First-principles data

Within r2SCAN+rVV10//rev-vdW-DF2, CH2CH* → CH2* + CH* on Ni/Si-terminated NiSi(111) (remark: not checked against measurements) is found to have a ΔE_rxn (species adsorbed separately) of 0.33 eV.

Within RPBE//r2SCAN+rVV10, the reaction AsH3(g) → AsH2* + H* (dissociative adsorption) at the two atoms of one dimer (bare Si and bare Si) on clean Si(001)-2x1 (A = 2.36 nm² per surface cell) (remark: not checked against measurements) is found to have a reactant adsorption energy (negative if bound) of -0.43 eV and a reaction energy with the separated reactants as the zero of energy, to the product of -1.87 eV.

An O atom (neighbours Ga at 1.81 Å (which has 4 O), Ga at 1.85 Å (4 O), Zn at 1.99 Å (5 O)) in amorphous In-Ga-Zn oxide (In:Ga:Zn = 1:4:1) (defect-free, quenched sample 1) was studied in r²SCAN (remark: not checked against measurements; a learned potential made the glass), where its ΔEB(O 1s, initial state) with respect to the pristine-film O average equals 0.39 eV.

An N atom (in C16H41HfN4; bonded to 2 C and Hf; N-C 1.45 to 1.46 Å, N-Hf 2.08 Å; one of 2 alike) of reacted Hf(NEt2)4 (turned into C16H41HfN4 (with H from the slab, on O)) on am-SiO2 with a surface OH concentration of 4.1 per nm² (0.34 nm⁻² coverage) was studied in r2SCAN ΔSCF on r2SCAN+rVV10 geometries (remark: its lab check passed, but had no case like this; one small patch, and a learned potential made the glass; the surface is metastable, as it has a lower form; other products may be lower), where its BE(N 1s) relative to E_vac of the surface prior to adsorption (single-line experimental calibration) equals 402.39 eV.